DFT results

1. elemental chlorine (Cl) [P2₁/c]: GW (G₀W₀@r²SCAN) computed band gap 5.1 eV
2. Zr₅Al [Cmmm]: PBEsol density of states within about 0.4 eV of the Fermi energy 1.093 states/eV per atom, Voigt–Reuss–Hill shear modulus 35.66 GPa, VRH Young's modulus 95.81 GPa, highest zone-center phonon frequency of the computed cell 253.1 cm⁻¹, Poisson's ratio (Voigt–Reuss–Hill average) 0.344, polycrystalline longitudinal sound velocity 4.850 km/s
3. Rb2PoBr6 [I4/m]: LAK electron effective mass m* 0.58 m₀
4. VPtNi [P6̄m2]: LDA density of states within about 0.2 eV of the Fermi energy 0.727 states/eV per atom, average Fermi velocity 4.140 10⁵ m/s